First-principles data

## beta-Ga2O3 (space group C2/m), Fe on Ga's site next to interstitial H, on the Ga site with 6 O neighbours at a mean 2.00 Å, net spin 5 μB at charge +1 and 4 μB at charge 0, in a metastable form at charge +1
HISS results
remark: such barriers missed their lab check, and real ones can be far lower
classical e⁻ capture barrier (CCD curve crossing, q_initial = +1): 0.24 eV
Marcus barrier height for electron trapping at the defect with charge +1: 0.20 eV

## Al diffusion along the Σ7 (321)[-111] symmetric tilt grain boundary in fcc Rh
r2SCAN results
remark: this method missed its lab check
solute segregation energy from the preferred site in bulk rhodium (negative for binding): -0.12 eV

## amorphous In-Zn-O with In:Zn = 2:1, O atom (bonded to 3 In and 1 Zn; 3.43 Å from the defect) at an O vacancy holding two H (charge +2; as one H on metal and a hydroxyl; the missing O was bonded to 3 In and 1 Zn; nearest metals In at 2.1 Å, In at 2.1 Å, In at 2.6 Å, Zn at 2.9 Å and In at 3.2 Å)
LAK on r²SCAN geometries results
remark: such values missed their lab check; a learned potential made the glass
¹⁷O C_Q: 2.74 MHz

## Cl_S-doped wurtzite CdS (P63mc, 1.39% of S sites, 2.8×10²⁰ cm⁻³), ordered doping with neutral centers, lattice parameters constrained to undoped r2SCAN+rVV10 values, excluding spin-orbit coupling
TASK on r²SCAN geometries results
remark: the same calculation in HSE06 missed its lab check
m_opt,∥c (undoped host, RBA, matched electron concentration): 0.306 mₑ
rigid-band optical mass m*_opt perpendicular to c of the undoped crystal at matched electron density: 0.346 mₑ

## gas-phase addition MoO2Br2 + SiCl(CH3)3 → MoO(Si(CH3)3(O))Br2Cl
r²SCAN-D4//ωB97X-D3(BJ) results
remark: not checked against measurements
enthalpy of reaction at 298 K: -33.7 kJ mol⁻¹

## α-cristobalite SiO2(101) with 4.9 single silanols per nm², reaction O-InMe2* + OH → O-InMe(OH)* + Me (ligand's substitution by a radical; following O-H* + InMe3 → O-InMe2* + CH4; the grafted In is bonded to one O and one OH of the surface), 1.63 nm² cell
r²SCAN+rVV10 results
energy of the slab's highest occupied state with respect to vacuum prior to reaction: -6.59 eV
vacuum-referenced LUMO level of the slab prior to the reaction: -1.40 eV
position of the slab's highest filled level on the vacuum scale following the reaction and release of any volatile product: -7.23 eV
position of the reacted slab's lowest empty electronic state relative to E_vac after release of any product gas: -1.72 eV

## Pt2Al3 (space group P-3m1), O at a vacancy of Pt near Pt on Al's site, replacing one 1a Al atom
RPBE results
remark: not checked against measurements
E_f − E_f(O_i–V_Al), with V_Al on the 1a site: -0.50 eV

## hydroxylated α-Al2O3(0001), with 15.3 bridging OH per nm², Si atom (in a molecule with no bond to the surface; bonded to N and 3 C; one of 2 alike) of intact adsorbed SiMe3(NHSiMe3), coverage 0.73 per nm²
r²SCAN+rVV10 results
interatomic distance between bonded Si and N atoms: 1.74 Å
Si-C bond length (min): 1.87 Å
longest Si–C bond length: 1.88 Å
height along the surface normal, measured from the adsorbate-free slab's topmost heavy atom: 3.7 Å

## hydrogen-terminated germanium (111) with one Ge-H bond per top-layer atom, etch step (*Ge)GeCl3 → *GeCl + GeCl2(g) (GeCl2 leaving), cell area 1.25 nm²
transition-state theory on rev-vdW-DF2//r²SCAN+rVV10 results
remark: r2SCAN+rVV10 missed its lab check on barriers
log10(k/s⁻¹) for barrier crossing at 25 °C: -2.3
log10(k/s⁻¹) for barrier crossing at 250 °C: 4.2
log10(k/s⁻¹) for barrier crossing at 600 °C: 7.7

## w-aluminum nitride, yttrium–zirconium complex (Y_{Al}–Zr_{Al}), charge -1, spin 1, about Cs symmetry, nucleus: Al with 4 N at 1.83 to 1.90 Å, 3.2 Å from the atom with the most spin, mean of 2 alike
r²SCAN on HSE06 geometries results
remark: sensitive to the k-mesh
spin density integrated over the atom's Voronoi cell: 0.013 electrons

## germanium-doped c-BN (F-43m) (Ge on 3.12% of N sites, 2.7×10²¹ Ge atoms per cm³), periodic doping, neutral charge state, lattice vectors held at pristine r2SCAN values, 3m symmetry at the dopant, SOC off
r2SCAN results
remark: not checked against measurements; another form is close in energy, and other methods may prefer it; other states lie between the host-like edges
calculated E_LUMO − E_HOMO of the doped cell over the sampled k-points: 0.408 eV

## bare RuO2(110) surface, reaction H2 → H* + H* (dissociative adsorption), 1.18 nm² supercell
r²SCAN+rVV10 results
remark: r2SCAN+rVV10's magnetism here may be an artefact
d(H–H) at the TS (bond cleaved): 0.91 Å
lower limit of the transition-state imaginary frequency: 953 cm-1